Calculated properties

transition-state theory on r²SCAN+rVV10 (no better than guessing on published processes) run on clean Mo(110) vs. a-Si3N4, σ(NH2) = 4.3 nm⁻², σ(NH) = 4.3 nm⁻², initial uptake of MoCl5 after the inhibitor C6H6 (100 Pa; a layer with a one-molecule gap in each cell wherever it stays), precursor at 10 Pa (remark: this method missed its lab check on sticking probabilities; first steps on ideal surfaces, not a film's selectivity; one patch of a glass that a learned potential made; the slab has a lower form; this approach missed its lab check on selectivity; uptake on Mo(110) may be too high; uptake on Si3N4 may be too high) finished: log10 of the relative uptake rate on Mo(110) versus Si3N4 at 250 °C = 0.0, log10 of the relative uptake rate on Mo(110) versus Si3N4 at 400 °C = 0.1, log10 of the relative uptake rate on Mo(110) versus Si3N4 at 550 °C = 0.5